{"compound": "ZrZn", "space_group": "Pm-3m", "method": "phonons alone in r2SCAN, at 300 K", "mean free path of electrons at 300 K in r2SCAN, with any correction for spin-orbit coupling [nm]": 20.3, "phonon-limited resistivity at 300 K [μΩ cm]": 28.21}
{"compound": "ZrY4N5", "space_group": "No. 139", "method": "DFT (r2SCAN)", "magnetic moment [μB per atom]": 0.00}
{"compound": "Ti3SiN2", "space_group": "P63/mmc", "method": "phonons alone in PBEsol, at 300 K", "mean free path of electrons at 300 K [nm]": 4.1}
{"compound": "CuLiO", "space_group": "No. 139", "method": "DFT (r2SCAN)", "density [g/cm³]": 4.26, "cohesive energy [eV/atom]": 4.07}
{"compound": "GaMg2AgTe4", "space_group": "No. 121", "method": "DFT (r2SCAN)", "lattice thermal conductivity in r2SCAN at 300 K in the best direction [W/(m K)]": 2.72}
{"compound": "Al4Ir2Mn", "space_group": "No. 166", "method": "Meep, on r2SCAN", "wire-grid extinction ratio at 365 nm [dB]": 19.5, "wire-grid transmittance at 365 nm [%]": 65}
{"compound": "ordered Hg0.25Cd0.75S", "space_group": "No. 215", "method": "r2SCAN+rVV10", "volume [Å³ per atom]": 25.1}
{"compound": "SbSe2", "space_group": "No. 12", "method": "strained cells' levels (r2SCAN, without spin-orbit coupling)", "holes' deformation potential [eV]": 2.3}
{"compound": "Mo2MnB2", "space_group": "P4/mbm", "system": "(211) surface", "method": "DFT (r2SCAN)", "work function [eV]": 4.39}
{"compound": "Cd3TeSe2", "space_group": "No. 156", "method": "r2SCAN+rVV10", "formation energy [eV per atom]": -0.64}
{"compound": "AgBiOSe", "space_group": "P4/nmm", "system": "(101) surface", "method": "DFT (r2SCAN)", "ionization energy [eV]": 4.46}
{"compound": "Ga2Ca3Ge4O14", "space_group": "No. 5", "method": "hybrid DFT (HSE06)", "computed least direct gap [eV]": 5.08}